Task: estimate the r2SCAN with HSE06 band edges result for interstitial P in bixbyite In2O3 (Ia-3) (remark: further charges may be stable).
Answer: (+5/+3) CTL above the VBM 1.99 eV, (+5/+3) CTL below the CBM 0.61 eV, (+3/+2) CTL below the CBM 0.23 eV, (+2/+1) CTL above the VBM 2.50 eV, (+2/+1) CTL below the CBM 0.10 eV and (+1/0) CTL below the CBM 0.03 eV

Q: What does DD-RSH-CAM give for Te vacancy in Al2TeSe2 (I41md) (remark: further charges may be stable)?
A: The (+2/0) CTL above the VBM is 0.84 eV, the (+2/0) CTL below the CBM is 2.94 eV, the (0/-1) CTL above the VBM is 2.75 eV, the (0/-1) CTL below the CBM is 1.04 eV, the (-1/-2) CTL above the VBM is 3.13 eV and the (-1/-2) CTL below the CBM is 0.65 eV.

Q: What does HSE06 give for Te on As's site in CuGa2AsTe2 (I-4m2)?
A: The (+1/0) CTL above the VBM is 0.94 eV and the (+1/0) CTL below the CBM is 0.00 eV.

Task: estimate the r2SCAN with HSE06 band edges result for the K_Ba defect in layered perovskite BaLa2In2O7 (remark: further charges may be stable).
Answer: (0/-1) CTL above the VBM 0.60 eV and (0/-1) CTL below the CBM 3.48 eV

Q: What does r2SCAN give for Sc on Si's site next to Sc on Si's site in 4H-SiC (P63mc) (remark: at or just beyond a band edge in HSE06)?
A: The (+1/0) CTL above the VBM is -0.24 eV.

Task: estimate the DD-RSH-CAM result for Pb on Bi's site in BiVO4 (Pbcn).
Answer: (+1/-1) CTL above the VBM 1.28 eV and (+1/-1) CTL below the CBM 3.22 eV

Task: estimate the HSE06 result for aluminum-site vanadium in triclinic K3AlAs2 (P-1) (site multiplicity 2, Wyckoff letter i, coordinates 0.17, 0.11, 0.51).
Answer: (+2/+1) CTL above the VBM 0.06 eV, (+2/+1) CTL below the CBM 1.10 eV, (+1/0) CTL above the VBM 0.63 eV and (+1/0) CTL below the CBM 0.53 eV

Q: What does DD-RSH-CAM give for C on N's site in Ba3Ca2Si2N6 (C2/c) (site 8f at 0.21 0.09 0.45)?
A: The (+1/0) CTL above the VBM is 0.21 eV, the (+1/0) CTL below the CBM is 2.90 eV, the (0/-1) CTL above the VBM is 1.64 eV and the (0/-1) CTL below the CBM is 1.47 eV.

Q: What does r2SCAN with HSE06 band edges give for the V_O defect in tetragonal RbIO4 (I4_1/a) (remark: further charges may be stable)?
A: The (+1/0) CTL above the VBM is 1.21 eV and the (+1/0) CTL below the CBM is 3.35 eV.

Q: What does r2SCAN+rVV10 with HSE06 band edges give for the Se_Bi defect in monoclinic Bi2Se3 (C2/m) (site multiplicity 4, Wyckoff letter i, coordinates 0.23, 0, 0.7)?
A: The (+1/-1) CTL above the VBM is 0.69 eV and the (+1/-1) CTL below the CBM is 0.15 eV.

Q: What does PBE0 give for N on O's site next to interstitial H in hexagonal La2O3 (P-3m1) (remark: the host may rearrange around N_O–H_i(+2))?
A: The (+2/0) CTL above the VBM is 1.93 eV.

Task: estimate the r2SCAN+rVV10 with HSE06 band edges result for the Pb_Bi defect in monoclinic Bi(HSeO3)(SeO3) (Cc).
Answer: (0/-1) CTL above the VBM 1.25 eV and (0/-1) CTL below the CBM 3.63 eV